First-principles data

A vacancy on the lithium sublattice (V_Li) in LiAl3 in Pm-3m was studied in PBEsol (remark: the same calculation in r2SCAN missed its lab check on diffusion in compounds), where its effective formation energy (stoichiometric crystal at 300 °C) equals 0.66 eV.
Within RPBE, the Zr vacancy on Al-terminated D023 Al3Zr(110) (bulk-terminated, minimum-surface-energy termination) (remark: not checked against measurements; its lowest form is Al vacancy plus Al on Zr's site) is found to have an effective formation energy (against the bulk, stoichiometric crystal at 300 °C) of 1.72 eV.
Within r2SCAN, an adatom of aluminum on the Al-terminated (001) facet of Ru2Al3 in the Os2Al3 structure (bulk-terminated, minimum-surface-energy termination) (remark: not checked against measurements; uses lower magnetic states in which it wasn't relaxed) is found to have an effective formation energy (against the bulk, stoichiometric crystal at 300 °C) of 2.07 eV.
the Ni surface vacancy on CsCl-structured NiAl(110) with mixed Al–Ni termination (bulk-terminated surface) was studied in PBEsol (remark: not checked against measurements), where its effective formation energy (against the bulk, stoichiometric crystal at 300 °C) equals 0.69 eV.
Within PBEsol, the aluminum adatom on the aluminum-terminated (101) face of D0_22-type Al3Ti (bulk-terminated, minimum-surface-energy termination) (remark: not checked against measurements) is found to have an effective formation energy (against the bulk, stoichiometric crystal at 300 °C) of 0.66 eV.
Within r2SCAN, an adsorbed Pd atom on Si-terminated PdSi(011) (MnP type) (bulk-terminated, minimum-surface-energy termination) (remark: not checked against measurements; this ideal face wouldn't be stable in equilibrium) is found to have an effective formation energy (against the bulk, stoichiometric crystal at 300 °C) of 1.23 eV.
Within RPBE, Ta on Si's site paired with one Si vacancy in TaSi2 in P6222 (remark: the same calculation in r2SCAN missed its lab check on diffusion in compounds) is found to have an effective formation energy (stoichiometric crystal at 300 °C) of 3.56 eV.
the Al vacancy on Zr-terminated P6/mmm Zr4Al3(10-10) (bulk-terminated, minimum-surface-energy termination) was studied in RPBE (remark: not checked against measurements; its lowest form is Zr vacancy plus Zr on Al's site; uses lower magnetic states in which it wasn't relaxed), where its effective formation energy (against the bulk, stoichiometric crystal at 300 °C) equals 0.78 eV.
the Si vacancy on the Si-terminated B20-RhSi(111) surface (bulk-terminated, minimum-surface-energy termination) was studied in PBEsol (remark: not checked against measurements; this ideal face wouldn't be stable in equilibrium), where its effective formation energy (against the bulk, stoichiometric crystal at 300 °C) equals 0.47 eV.
the Nb atom adsorbed on Si-terminated C40-NbSi2(10-11) (bulk-terminated surface) was studied in RPBE (remark: not checked against measurements; its lowest form is Nb on Si's site plus Si adatom; may depend on the cell's size; uses lower magnetic states in which it wasn't relaxed; another, rearranged cut of this plane is lower; this ideal face wouldn't be stable in equilibrium), where its effective formation energy (against the bulk, stoichiometric crystal at 300 °C) equals 0.68 eV.
Within PBEsol, a vacancy on the palladium sublattice (V_Pd) in AlPd in P2_13 (remark: the same calculation in r2SCAN missed its lab check on diffusion in compounds) is found to have an effective formation energy (stoichiometric crystal at 300 °C) of 1.66 eV.
the Nb adatom on the Al termination of DO22 Al3Nb(001) (bulk-terminated, minimum-surface-energy termination) was studied in RPBE (remark: not checked against measurements; its lowest form is Nb on Al's site plus Al adatom; uses lower magnetic states in which it wasn't relaxed; this ideal face wouldn't be stable in equilibrium), where its effective formation energy (against the bulk, stoichiometric crystal at 300 °C) equals 0.97 eV.
Interstitial molybdenum (Mo_i) in pentamolybdenum trisilicide (Mo5Si3) in I4/mcm was studied in PBEsol (remark: not checked against measurements; its lowest form is Mo on Si's site plus Si interstitial), where its effective formation energy (stoichiometric crystal at 300 °C) equals 5.59 eV and its binding energy (positive if they attract) (Mo on Si's site and Si interstitial) equals 0.48 eV.
Within RPBE, the Zr surface vacancy on CrB-structured ZrAl(001) with mixed Al–Zr termination (bulk-terminated surface) (remark: not checked against measurements; its lowest form is Al vacancy plus Al on Zr's site; uses lower magnetic states in which it wasn't relaxed; this ideal face wouldn't be stable in equilibrium) is found to have an effective formation energy (against the bulk, stoichiometric crystal at 300 °C) of 0.70 eV.
Within RPBE, a vacancy on the aluminum sublattice (V_Al) in AlZr3 in Pm-3m (remark: the same calculation in r2SCAN missed its lab check on diffusion in compounds) is found to have an effective formation energy (stoichiometric crystal at 300 °C) of 2.15 eV.
Interstitial aluminum (Al_i) in WAl5 in P6_322 was studied in RPBE (remark: not checked against measurements), where its effective formation energy (stoichiometric crystal at 300 °C) equals 4.32 eV.
Within RPBE, V adatom on D0_22 Al3V(101) (Al-terminated) (bulk-terminated, minimum-surface-energy termination) (remark: not checked against measurements; its lowest form is V on Al's site plus Al adatom; uses lower magnetic states in which it wasn't relaxed; this ideal face wouldn't be stable in equilibrium) is found to have an effective formation energy (against the bulk, stoichiometric crystal at 300 °C) of 0.24 eV.
Within RPBE, the aluminum vacancy at the aluminum-terminated (001) face of Al3Ta in the D022 structure (bulk-terminated, minimum-surface-energy termination) (remark: not checked against measurements; this ideal face wouldn't be stable in equilibrium) is found to have an effective formation energy (against the bulk, stoichiometric crystal at 300 °C) of 0.02 eV.
the W vacancy on Si-terminated W5Si3-type W5Si3(100) (bulk-terminated, minimum-surface-energy termination) was studied in RPBE (remark: not checked against measurements; uses lower magnetic states in which it wasn't relaxed), where its effective formation energy (against the bulk, stoichiometric crystal at 300 °C) equals 0.45 eV.
Within RPBE, the Y adatom on Y-terminated C15 Al2Y(100) (ideal cut, lowest-energy termination) (remark: not checked against measurements; its lowest form is Y on Al's site plus Al adatom; uses lower magnetic states in which it wasn't relaxed; this ideal face wouldn't be stable in equilibrium) is found to have an effective formation energy (against the bulk, stoichiometric crystal at 300 °C) of 0.38 eV.
Within PBEsol, the aluminum vacancy at the aluminum-terminated (101) face of Al3Hf in the D022 structure (bulk-terminated, minimum-surface-energy termination) (remark: not checked against measurements) is found to have an effective formation energy (against the bulk, stoichiometric crystal at 300 °C) of 0.25 eV.
Within PBEsol, the vacancy V_Al on Lu-terminated Al2Lu(100) (Strukturbericht C15) (bulk-terminated, minimum-surface-energy termination) (remark: not checked against measurements; its lowest form is Lu vacancy plus Lu on Al's site; this ideal face wouldn't be stable in equilibrium) is found to have an effective formation energy (against the bulk, stoichiometric crystal at 300 °C) of 0.42 eV.
the Zr vacancy on Si-terminated CrB-type ZrSi(010) (ideal cut, lowest-energy termination) was studied in PBEsol (remark: not checked against measurements), where its effective formation energy (against the bulk, stoichiometric crystal at 300 °C) equals 2.14 eV.
Within RPBE, Zr on Si's site paired with one Si vacancy in ZrSi2 in Cmcm (remark: the same calculation in r2SCAN missed its lab check on diffusion in compounds) is found to have an effective formation energy (stoichiometric crystal at 300 °C) of 3.94 eV.